1. gas-phase electron-impact dissociative ionization Se(SiH3) + e⁻ → SiH3⁺ + Se + 2e⁻: PBE0-D3(BJ)//ωB97X-D3(BJ) (remark: not checked against measurements) thermochemical threshold energy at 0 K 11.40 eV
2. InGaZnO4 (R3m) with W on 11.1% of the Zn sites (1.4×10²¹ cm⁻³), crystal with Ga and Zn in separate layers, periodic array of neutral dopants, at the undoped r2SCAN lattice, site symmetry m, no spin-orbit coupling: HSE06 on r2SCAN geometries (remark: not checked against measurements) Fermi level above the conduction band edge 1.943 eV
3. α-cristobalite SiO2(101) with 4.9 single silanols per nm², reaction O-SiH2(NEt2)* + NH2 → O-SiH(NEt2)* + NH3 (hydrogen abstraction by a radical; following O-H* + SiH2(NEt2)2 → O-SiH2(NEt2)* + HNEt2; the grafted Si is bonded to one O of the surface), 1.63 nm² cell: RPBE//r2SCAN+rVV10 (remark: not checked against measurements; depends by tenths of an eV on whether the radical is hydrogen-bonded; depends on whether the radical takes a hydrogen bond) activation barrier (from the adsorbed state) 0.03 eV, transition-state energy (relative to the separated reactants) -0.08 eV, reverse barrier (from the adsorbed products) 0.99 eV, overall barrier (largest rise from any state to a later one, desorption included) 0.21 eV
4. Cl adatom on Si-precovered tetragonal MoSi2(112) (Si termination plus 4.8 Si adatoms/nm²), 1.24 nm² cell: r2SCAN+rVV10//rev-vdW-DF2 (remark: the same calculation in rev-vdW-DF2 missed its lab check on clean surfaces; an adsorbed state may be short-lived) adsorption energy (negative if bound) -3.81 eV, change in adsorption energy from the clean surface (positive if weaker) 0.07 eV
5. low-density a-InGaZnO4 (ρ = 5.24 g/cm³), O atom (bonded to 2 In and 2 Zn; 3.38 Å from the defect) at interstitial H (charge -1; as H on metal; nearest metals Zn at 1.7 Å, Zn at 1.8 Å, Ga at 3.3 Å, In at 3.5 Å and In at 3.6 Å): r2SCAN (remark: not checked against measurements; a learned potential made the glass; usually not the lowest form at this charge; includes a lasting rearrangement of the glass; without the cell's charged background, about 0.2 eV higher per unit of positive charge; with the core hole its sign may differ) initial-state O 1s binding-energy shift (relative to its element's mean in the defect-free film) 0.51 eV, initial-state O 1s binding-energy shift (relative to the same atom without the defect) 0.63 eV
6. surface reaction CH3NCH(ads) + O(ads) → CH3NC(ads) + OH(ads) on Ru(0001): r2SCAN+rVV10//rev-vdW-DF2 (remark: not checked against measurements) reaction energy (each species adsorbed separately) 0.79 eV
7. CSi [F-43m], glide on (111) with slip vector 1/2[1-10], in the shuffle set, with 2×10²⁰ free holes per cm³: LDA on r2SCAN geometries (remark: not checked against measurements) unstable stacking fault energy (also relaxed sideways) 3435 mJ/m²
8. one added water molecule (whole or as two hydroxyls) in amorphous In-Ga-Zn oxide (In:Ga:Zn = 4:1:1), at a site beside a void where it rests at charge 0 as two hydroxyls, with O bonded to In at 2.25 Å, In at 2.28 Å, In at 2.46 Å, and O bonded to In at 2.30 Å, In at 2.36 Å, In at 2.43 Å, In at 2.55 Å, Fermi level at the conduction band minimum, against water vapour: HSE06 (relaxed in HSE06) (remark: a learned potential made the glass; not checked against measurements, and a related check on crystals missed; without dispersion; one site in one model) formation energy (charge 0) -1.29 eV
9. the aqueous cleavage of the Si-N bond of SiF3-N(SiH3)2 (a cluster model of silicon nitride) by NH2O⁻, 3 further explicit waters, etchant at 1 mol/L, associative path: ωB97M-V/C-PCM//B3LYP-D4 (remark: this method missed its lab check; no saddle was found, so a constrained structure stands in for it; in ωB97M-V/SMD it lies below a neighboring minimum, so is no barrier from that side) Gibbs energy of the first transition state relative to the separated reactants (Si-N forms, 25 °C) 33.9 kJ/mol
10. H-terminated Si(111) (apart from the reaction site), band of the bend of SiH bonded to three Si (2 modes per cell) at the reacting site after the step SiH4(g) → SiH3* + H* (at two neighbouring top atoms (bare Si and bare Si)), 1.2 nm² cell: rev-vdW-DF2 (remark: the product may have lower forms) harmonic wavenumber (intensity-weighted mean) 605 cm-1
11. aqueous conversion of [Co(NO3)(H2O)5]⁺ (octahedral, quartet, ligand bound by 1 O) to [Co(NO3)(H2O)4]⁺ (octahedral, quartet, ligand bound by 2 O), balanced by liquid water; ligand, in any protonation state: nitrate: r2SCAN-D4/SMD//B3LYP-D4 with no outer waters (remark: not checked against measurements) standard Gibbs energy change at 25 °C 3.6 kJ/mol
12. aqueous conversion of [MoOF3(OH)(H2O)]⁻ (distorted octahedral, doublet) to [MoOF3(OH)]⁻ (trigonal bipyramidal, doublet), balanced by liquid water: LC-ωPBE-D3(BJ)/SMD//B3LYP-D4 with no outer waters (remark: not checked against measurements) standard Gibbs energy change at 25 °C -7.4 kJ/mol
13. amorphous indium zinc oxide with an atomic In:Zn ratio of 1:3, Zn atom (bonded to 4 O; 3.85 Å from the defect) at interstitial H (charge -1; as a hydroxyl; nearest metals Zn at 2.3 Å, Zn at 2.4 Å, Zn at 2.5 Å, Zn at 2.7 Å and Zn at 2.9 Å): r2SCAN (remark: not checked against measurements; a learned potential made the glass; it may ionize in a larger cell; metals trap two of the electrons, and in HSE06 such forms are almost never as stable as charge +1; includes a lasting rearrangement of the glass; without the cell's charged background, about 0.2 eV higher per unit of positive charge; with the core hole its sign may differ) initial-state Zn 1s binding-energy shift (relative to its element's mean in the defect-free film) -0.35 eV, initial-state Zn 1s binding-energy shift (relative to the same atom without the defect) 0.02 eV
14. the gas-phase dissociative electron attachment e⁻ + Ni(O2CH)2 → Ni(O2CH)⁻ + O2CH: r2SCAN-D4//ωB97X-D3(BJ) (remark: not checked against measurements; a ground state's spin is unsure) thermochemical threshold energy at 0 K 3.15 eV
15. hydroxylated anatase TiO2(001), with 4.7 terminal OH per nm², reaction O-Ti(OiPr)3* + H2O → O-Ti(OH)(OiPr)2* + iPrOH (co-reactant's ligand exchange; following O-H* + Ti(OiPr)4 → O-Ti(OiPr)3* + iPrOH; the grafted Ti is bonded to one O and one OH of the surface), 1.28 nm² cell: HSE06-D3(BJ)//r2SCAN+rVV10 (remark: r2SCAN+rVV10 missed its lab check on barriers; a higher saddle may lie on the way; a lower path may exist; other bonds change too; the saddle covers only a later part of the step) activation barrier (from the adsorbed state) 0.58 eV, transition-state energy (relative to the separated reactants) -0.01 eV, reverse barrier (from the adsorbed products) 0.06 eV, overall barrier (largest rise from any state to a later one, desorption included) 0.96 eV
16. exchange reaction SiBr4(g) + AlCl3(g) → SiBr3Cl(g) + AlBrCl2(g): transition-state theory with Eckart tunneling on r2SCAN-D4//ωB97X-D3(BJ) (remark: not checked against measurements) log10 of the rate constant in cm³ molecule⁻¹ s⁻¹ (100 °C, high-pressure limit) -23.2, log10 of the rate constant in cm³ molecule⁻¹ s⁻¹ (200 °C, high-pressure limit) -21.4, log10 of the rate constant in cm³ molecule⁻¹ s⁻¹ (300 °C, high-pressure limit) -20.3, log10 of the rate constant in cm³ molecule⁻¹ s⁻¹ (400 °C, high-pressure limit) -19.4